DFT results

formula; space group; system; functional; remark; result
LuPo; Fm-3m, No. 225; (110) surface, 13.0 Å thick; HSE; -; N(E) within ~0.2 eV of EF 0.620 states/eV per atom
Ni2Zr2Sc; P4/mbm, No. 127; (100) surface, 7.3 Å thick; MS0; -; N(E) within ~0.2 eV of EF 0.965 states/eV per atom
NbPdZn2; -; (110) film, about 8 Å thick (on the ordered crystal's own axes); HSE; -; N(E) within ~0.2 eV of EF 0.500 states/eV per atom
Ba3Ga2; C2/c; (110) surface, 18.4 Å film; r2SCAN+SOC; -; N(E) within ~0.2 eV of EF 0.705 states/eV per atom
AlGaZn2Ca; I-4m2, No. 119; (100) surface, 6.1 Å thick; r²SCAN; -; N(E) within ~0.2 eV of EF 0.529 states/eV per atom
Sc2Au4ZnGa; R-3m; (10-10) surface, 5.3 Å film; GGA-PBEsol; -; N(E) within ~0.2 eV of EF 0.592 states/eV per atom
Pd2ZrMg; -; (110) slab, around 9 Å in thickness; optB86b-vdW; doubtful; N(E) within ~0.2 eV of EF 0.700 states/eV per atom
GaZn2Co2; P4/mbm, No. 127; (100) surface, 8.8 Å thick; GGA-PBEsol; -; "N(E) within ~0.2 eV of EF 0.704 states/eV per atom; spin polarization near the Fermi level -45.92 %; maximum local spin moment 1.265 μB"
ordered Sb2Se0.5Te2.5; Imm2, No. 44; (100) surface, 6.5 Å thick; HSE; -; N(E) within ~0.2 eV of EF 0.341 states/eV per atom
CuPd2Sc; I4/mmm, No. 139; (100) surface, 6.0 Å thick; GGA-PBEsol; doubtful; N(E) within ~0.2 eV of EF 0.452 states/eV per atom
Sn4RhLa2; Amm2, No. 38; (110) surface, 8.1 Å thick; r2SCAN+SOC; -; N(E) within ~0.2 eV of EF 0.631 states/eV per atom
InRu4Sc5; P4/mmm, No. 123; (110) surface, 6.8 Å thick; HSE; -; N(E) within ~0.2 eV of EF 0.687 states/eV per atom
Zn8Ta; I4/mmm, No. 139; (100) surface, 8.2 Å thick; HISS; -; N(E) within ~0.2 eV of EF 0.352 states/eV per atom
CaMg5La4; P4/mmm; (110) surface, 11.1 Å film; r²SCAN; doubtful; N(E) within ~0.2 eV of EF 0.931 states/eV per atom
RuLaGe; P4/nmm, No. 129; (100) surface, 4.3 Å thick; LDA; -; N(E) within ~0.2 eV of EF 0.998 states/eV per atom
ZnCuTi4; -; (110) slab, ~10 Å thick, outermost Cu replaced by Ag; HSE; -; "N(E) within ~0.2 eV of EF 0.419 states/eV per atom; spin polarization near the Fermi level 14.58 %; maximum local spin moment 1.233 μB"